## La2IrPt in P21/m
r2SCAN results
La-5d N(EF) per eV per La atom: 0.55
La-4f N(EF) per eV per La atom: 0.055
Ir-5d N(EF) per eV per Ir atom: 0.16
Pt-5d N(EF) per eV per Pt atom: 0.089

## Ca2In2Ga in C2/m
r2SCAN results
Ca-3d N(EF) per eV per Ca atom: 0.23
In-5s N(EF) per eV per In atom: 0.023
In-5p N(EF) per eV per In atom: 0.31
Ga-4s N(EF) per eV per Ga atom: 0.010
Ga-4p N(EF) per eV per Ga atom: 0.21

## FeNb4C2S4 in P2/m, monoclinic
r2SCAN results
Fe-3d N(EF) per eV per Fe atom: 0.75
Nb-4d N(EF) per eV per Nb atom: 0.42
C-2p N(EF) per eV per C atom: 0.063
S-3p N(EF) per eV per S atom: 0.12

## Ca3AuGa3 in C2/m, monoclinic
r2SCAN results
Ca-3d N(EF) per eV per Ca atom: 0.50
Au-5d N(EF) per eV per Au atom: 0.11
Ga-4s N(EF) per eV per Ga atom: 0.034
Ga-4p N(EF) per eV per Ga atom: 0.86

## Y4Mg3 in P6/mmm
r2SCAN results
Y-4d N(EF) per eV per Y atom: 2.07

## Y4Ni3RuSi4 in P-4m2, tetragonal
r2SCAN results
Y-4d N(EF) per eV per Y atom: 0.77
Ni-3d N(EF) per eV per Ni atom: 0.65
Ru-4d N(EF) per eV per Ru atom: 0.52
Si-3p N(EF) per eV per Si atom: 0.39

## TiNiRhSn in I-4m2, tetragonal
r2SCAN results
Ti-3d N(EF) per eV per Ti atom: 0.27
Ni-3d N(EF) per eV per Ni atom: 0.24
Rh-4d N(EF) per eV per Rh atom: 0.12
Sn-5s N(EF) per eV per Sn atom: 0.003
Sn-5p N(EF) per eV per Sn atom: 0.068

## ScTi2Pt9 in P4/mmm, tetragonal
r2SCAN results
Sc-3d N(EF) per eV per Sc atom: 0.042
Ti-3d N(EF) per eV per Ti atom: 0.13
Pt-5d N(EF) per eV per Pt atom: 0.36

## IrPd3Pt12 in P4/mmm, tetragonal
r2SCAN results
Ir-5d N(EF) per eV per Ir atom: 2.49
Pd-4d N(EF) per eV per Pd atom: 1.67
Pt-5d N(EF) per eV per Pt atom: 1.71

## HfZrTi in P63/mmc, hexagonal
r2SCAN results
Hf-5d N(EF) per eV per Hf atom: 0.46
Zr-4d N(EF) per eV per Zr atom: 0.56
Ti-3d N(EF) per eV per Ti atom: 0.91

## TiW2Se2S4 in P3m1, trigonal
r²SCAN+rVV10 results
Ti-3d N(EF) per eV per Ti atom: 0.38
W-5d N(EF) per eV per W atom: 0.030
Se-4p N(EF) per eV per Se atom: 0.052
S-3p N(EF) per eV per S atom: 0.008

## LiSr6Ru2O12 in C2/m, monoclinic
r2SCAN results
Sr-4d N(EF) per eV per Sr atom: 0.037
Ru-4d N(EF) per eV per Ru atom: 0.75
O-2p N(EF) per eV per O atom: 0.37

## EuAuIn4 in Cmcm, orthorhombic
r2SCAN results
Eu-5d N(EF) per eV per Eu atom: 0.33
Eu-4f N(EF) per eV per Eu atom: 0.29
Au-5d N(EF) per eV per Au atom: 0.064
In-5s N(EF) per eV per In atom: 0.083
In-5p N(EF) per eV per In atom: 0.21

## YHfPt4Si2 in Amm2, orthorhombic
r2SCAN results
Y-4d N(EF) per eV per Y atom: 0.25
Hf-5d N(EF) per eV per Hf atom: 0.38
Pt-5d N(EF) per eV per Pt atom: 0.20
Si-3p N(EF) per eV per Si atom: 0.27

## Sc6Au5Zn in Cmmm, orthorhombic
r2SCAN results
Sc-3d N(EF) per eV per Sc atom: 0.77
Au-5d N(EF) per eV per Au atom: 0.078
Zn-3d N(EF) per eV per Zn atom: 0.014

## half-Heusler GdAuPb
r2SCAN results
Gd-5d N(EF) per eV per Gd atom: 0.045
Gd-4f N(EF) per eV per Gd atom: 0.003
Au-5d N(EF) per eV per Au atom: 0.001
Pb-6s N(EF) per eV per Pb atom: 0.00
Pb-6p N(EF) per eV per Pb atom: 0.013